First-principles data

Within HSE06 + one-dimensional multiphonon theory, a vanadium substitutional on Ga in beta-gallium sesquioxide (6-fold O-coordinated Ga site, mean distance 2.00 Å, total magnetic moment 1 μB for q = +1 and 2 μB for q = 0) (remark: other routes probably dominate; depends on where the coupling is taken; such values missed their lab check badly, and real capture can be far faster) is found to have an electron trapping cross-section at 300 K, direct multiphonon mechanism, trap charge +1 before capture of 1.6e-22 cm², an electron trapping cross-section at 150 K, direct multiphonon mechanism, trap charge +1 before capture of 2.1e-22 cm², an electron trapping cross-section at 450 K, direct multiphonon mechanism, trap charge +1 before capture of 1.9e-22 cm², an electron capture coefficient Cn at 300 K by direct multiphonon capture, initial charge state +1 of 3.7e-15 cm³/s and an Eσ for electron capture near 300 K, initial charge state q = +1 of 0.00 eV. An O atom (bonded to 2 In, 1 Ga and 1 Zn at 1.88 to 2.23 Å) in amorphous phase of In-Ga-Zn-O with 2:3:1 cation stoichiometry (melt-quench model no. 5, without defects) was studied in HSE06 on r²SCAN geometries (remark: such values missed their lab check; a learned potential made the glass), where its NQCC C_Q for ¹⁷O equals 4.71 MHz. Within LDA, a bilayer of MoSSe (Se-Mo-S from the bottom) on MoSSe (S-Mo-Se from the bottom) in AbA AbA stacking (at -4% biaxial strain, sites lettered from the bottom, anions in capitals) (remark: not checked against measurements) is found to have an energy relative to AbA BcB stacking of 52.97 meV per unit cell and an interlayer spacing d (between the facing atomic planes) of 3.828 Å. Within binary-encounter-Bethe (BEB) theory on G0W0 levels//ωB97X-D3(BJ), gaseous GaH(NH3) (name: amminehydridogallium) (remark: this method missed its lab check) is found to have a maximum total electron-impact ionization cross section of 8.01 Å². Mn substituting for Al at the Al core of a 30° Shockley partial in aluminium arsenide [F4̄3m] (Burgers vector 1/6⟨112⟩, line along ⟨110⟩, glide plane (111), core structure: glide set, with its core atoms paired along the line, one defect per 16.1 Å of line) was studied in r²SCAN, where its dNN(Mn), bulk, q = -1 equals 2.51 Å, its Lowdin charge of Mn, bulk defect in charge state -1 equals 1.09 e and its Hirshfeld μ(Mn), bulk site, charge state -1 equals 4.40 μB. Within PBEsol on r²SCAN geometries, a single interstitial Ti atom in a-Al₂O₃ (energetically preferred site of each cell, arithmetic mean over cells) (remark: not checked against measurements; a learned potential made the glass; charge or spin leaves the guest in some cells; an electronic state is unsure) is found to have an E(2+/1+) - E_VBM of 2.70 eV and an E(1+/0) - E_VBM of 3.64 eV. Within rev-vdW-DF2, the band of the O-H stretch of weakly hydrogen-bonded OH bonded to Si (2 modes per cell) at the reacting site before the step O-HfCl3* + HCOOH → O-HfCl2(O2CH)* + HCl (earlier: HfCl4 binds at O-H and loses Cl as HCl) on α-cristobalite SiO₂(101) slab bearing 4.9 single silanols (≡Si-OH) per square nanometer of surface (1.6 nm² supercell) is found to have a mean bond distance of the stretching bonds of 0.974 Å. One impact of a neutral 50 eV Ne atom on fluorinated monoclinic HfO2(-111), with 18.3 F per nm² (incident along the normal, aimed at a point 0.1 Å from the highest Hf atom, on a line that passes 0.54 Å from F 1.8 Å above the top and 0.10 Å from Hf at the top, slab at 0 K) was studied in r²SCAN molecular dynamics (remark: not checked against measurements; one trajectory, not a mean), where its outgoing kinetic energy of the scattered neon projectile equals 10.15 eV, its percentage of initial kinetic energy retained by the reflected neon equals 20.3 %, its kinetic energy of the F ejected from the front equals 3.68 eV, its exit angle of the F ejected from the front (from the normal) equals 49 degrees, its Ne reflection angle (from the surface normal) equals 58 ° and its deflection angle of the reflected Ne from its incoming direction equals 122 °.